| formula | space group | case | theory | remark | result |
|---|---|---|---|---|---|
| Y8C2Bi3Sb | Amm2 | - | r²SCAN | - | volume 26.5 Å³ per atom |
| VRbN2 | Fd-3m | neutral vacant N site (Va(N)), 32-atom host supercell | GGA-PBEsol | doubtful | net spin moment of the cell 0.397 μB; largest spin moment on one atom 0.052 μB |
| In4CuAg | Fmmm | Ni substituting for Cu (Ni(Cu)), 1/4 substitution | r²SCAN | - | density of states within about 0.4 eV of the Fermi level 0.377 states/eV per atom |
| (100) Ta5Ti surface | P2_1/m | 10.7 Å thick layer | GGA-PBEsol | - | density of states within about 0.2 eV of the Fermi level 1.502 states/eV per atom |